Calculated properties

r²SCAN+D3(BJ) gives ZrBr<sub>4</sub> (space group P2/c) (-1.5% (001) biaxial strain) a lattice constant a of 6.600 Å, a lattice constant b of 7.686 Å, a length of lattice vector c of 6.581 Å, a crystallographic density D<sub>x</sub> of 4.295 g/cm³, an average nearest-neighbor distance of 2.549 Å and a minimum distance from Br to its nearest neighbors of 2.478 Å. As measured, unstrained ZrBr4 (phase not stated) has a density of 3.98 g/cm³ (cubic).